1. ordered Pd2Ge0.5Si0.5 (space group P-6, No. 174), -2.25% biaxial strain in the (0001) plane: DFT (PBE) calculated bandgap 0.00 eV
2. hcp copper, +2.25% biaxial strain in the (10-10) plane: LDA (VWN) calculated bandgap 0.00 eV; vs experimental value: unstrained Cu (Fm-3m): band gap = 0 eV (a metal, no gap)
3. Sc2BN3 (space group P63mc): DFT (LDA) calculated bandgap 2.20 eV
4. ZnAl2Te4, sheet: WC calculated bandgap 0.00 eV
5. Ge9Si7 (space group Pm): rSCAN calculated bandgap 0.46 eV
6. Lu2GeSiO7 (space group Pm, No. 6): DFT (r2SCAN) calculated bandgap 4.56 eV
7. 1T-germanium disulphide: hybrid DFT (HSE06) calculated bandgap 1.39 eV; vs experimental value: GeS2 (amorphous): optical gap = 3.07 eV
8. ordered W0.4Mo0.6 (space group R-3m, No. 166), at 2.5 GPa: DFT (PBEsol) calculated bandgap 0.00 eV
9. ordered Zr0.75Hf0.25O2 (space group I-42m, No. 121): PBE0@PBE calculated bandgap 6.87 eV
10. Ge3C (space group C2/m, No. 12), +2% biaxial strain in the (010) plane, other dimensions held: r²SCAN+rVV10 calculated bandgap 0.00 eV
11. ordered AlAs0.5Sb0.5 (space group P3m1, No. 156), +1.5% uniaxial strain along [1-100]: PBE0 calculated bandgap 1.34 eV
12. La2IrSn4 (space group Amm2), +2% biaxial strain in the (010) plane: DFT (PBE) calculated bandgap 0.00 eV